Calculated properties

compound & symmetry & functional & enthalpy of formation [eV/atom] \\
\hline
TaFe₂Rh & P4/nmm, #129 & DFT-r2SCAN & -0.24 \\
Cs2KMoOF5 & I4mm & DFT-r2SCAN & -2.82 \\